DFT (PBEsol) run on HfSn2O6 [P-31m], under uniaxial strain of +2.4% in the [0001] direction (remark: without LO-TO splitting) finished: ω_max(Γ) = 697 cm-1